* Zr3Al2Si in C2/c: DFT-r2SCAN mean formation energy of a set of vacancies 2.74 eV
* Y2Hf3Te2 (yttrium hafnium telluride) in #139, compare: mixture: DFT (LDA) band gap calculated within the local density approximation 0.00 eV
* intermetallic CaPd4Al in #139, (0 0 1) slab: DFT-r2SCAN surface energy per unit area 1.17 J/m2
* CsSrSb (cesium strontium antimonide) in #129: the study of doping limits (r²SCAN+rVV10, against HSE06's band edges) p-type doping limit above the VBM 0.62 eV, n-type dopability limit below the conduction-band minimum (CBM) -0.51 eV, larger of the n-type and p-type doping limits 0.62 eV
* ordered InAs0.25P0.75 in #215: DFT-HSE06 calculated smallest direct band-gap energy Eg,dir 1.15 eV
* CaAl2ThO6 (calcium aluminum thorium oxide) in #31: DFT-HSE06 calculated smallest direct band-gap energy Eg,dir 6.91 eV, calculated electronic band gap Eg with SOC included 6.78 eV
* Cu7Pd24InS14 in Cm: DFT-r2SCAN shear modulus G 40 GPa, E 110 GPa
* Rb4CrSe4 in P42/nmc: r²SCAN+rVV10 (remark: the magnetic order is undecided) magnetic moment 0.22 μB/atom
* C9LiNb12S6 in #162: DFT-r2SCAN bulk modulus 105 GPa
* FGaHP in #164, (0001) slab: band alignment in G0W0 (on r²SCAN's bands) (remark: about 4.8 eV more on a face of like energy) E_vac − E_VBM at the G0W0 level 5.73 eV, depth of the G0W0 conduction band minimum below the vacuum level at the most stable surface 2.13 eV
* TlAg47S24 (thallium silver sulfide) in #38, (1 0 0) slab: DFT-r2SCAN surface energy per unit area 0.34 J/m2
* BaBeH3N in #62: DFT-r2SCAN calculated Eg 1.93 eV